DFT results

At the DFT-HSE06 level, Cu2HgTiS4 [I-42m, #121] (+2.25% axial strain in the [100] direction) shows a theoretical smallest direct gap of 1.465 eV, a hole mass (harmonic mean over directions) of 0.790 m_e, an energy relative to the unstrained cell of 1.068 meV/atom and a uniaxial stress, positive in tension of 0.893 GPa. According to PBEsol0, TiSn2S3Se3 [R3, #146] (+2% axial strain in the [11-20] direction) has a theoretical smallest direct gap of 1.893 eV.